compound; symmetry; system; theory; remark; result
dissociation of gaseous C₂F₅I⁺ into CF₂ICF₂ and F⁺; -; parent molecule: pentafluoroiodoethane; ωB97M-V//ωB97X-D3(BJ); not checked against measurements; dissociation energy at 0 K 12.57 eV
InGaZnO₄; P2/m; Ag-for-Ga substitution (Ag_Ga), cation-ordered supercell, global-minimum configuration found per charge state; HSE06 hybrid DFT; not checked against measurements; "minimum principal component of the elastic dipole tensor for q = 0 (positive = expansive) 3.9 eV; P_2 (q = 0), elastic dipole tensor eigenvalue with P_1 ≤ P_2 ≤ P_3 (positive for expansion) 9.8 eV; P_1 in the 0 charge state (elastic dipole principal values ordered P_1 ≥ P_2 ≥ P_3, positive for dilatation of the crystal) 11.2 eV"
Si(111) capped by a monolayer of H, one on each topmost Si; -; etch step (*Si)GeH(OH)2 + H2O(g) → *SiH + GeH(OH)3(g) (H2O breaking the last Ge-Si back bond), lateral cell area of 1.15 nm²; r²SCAN+rVV10; not checked against measurements; "E_ads before reaction (negative = bound) -0.42 eV; energy of the separated products relative to the separated reactants 0.10 eV; energy of the adsorbed product state with respect to the separated reactants -0.12 eV; desorption energy of the gaseous reaction product 0.23 eV"
AlH₃F adsorbed on the Rh(111) surface; -; -; rev-vdW-DF2; -; "sum of net atomic Bader charges over the adsorbate 0.72 e; ΔΦ upon adsorption (1 adsorbate per 1.01 nm²) 0.38 eV; highest harmonic wavenumber of the adsorbate 1847 cm^-1"